the reaction C2H2* → 2 CH* on Ru(10-11) was studied in rev-vdW-DF2 (remark: this method missed its lab check), where its activation barrier from the adsorbed reactant equals 0.38 eV and its energy of the transition state relative to the gas-phase reactant equals -3.03 eV.
the reaction NH3* → NH2* + H* on Mo(110) precovered with 5.3 Cl per nm² (1.12 nm² cell) was studied in r²SCAN+rVV10//rev-vdW-DF2 (remark: the same calculation in rev-vdW-DF2 missed its lab check on clean surfaces' barriers; the layer rearranges into a higher form than its reference, and a lower one may exist), where its activation barrier from the adsorbed reactant equals 1.03 eV, its reverse activation barrier from the separately adsorbed products equals 1.65 eV and its energy of the transition state less that on the clean surface, both relative to the gas equals 0.42 eV.
the reaction cyclo[C(CHC)CHCHCHCH]* → CHCHCHC(CH)CHC* on Rh(111) was studied in optB88-vdW//rev-vdW-DF2 (remark: the same calculation in rev-vdW-DF2 missed its lab check), where its activation barrier from the adsorbed reactant equals 1.26 eV.
Within rev-vdW-DF2, the dissociation of adsorbed H$_{2}$O into adsorbed OH and H on O-precovered Ir(111) (5.8 O atoms per nm²) (1.03 nm² cell) (remark: this method missed its lab check on clean surfaces' barriers) is found to have an activation barrier from the adsorbed reactant of 1.06 eV, a reverse activation barrier from the separately adsorbed products of 0.60 eV and an energy of the transition state less that on the clean surface, both relative to the gas of 0.02 eV.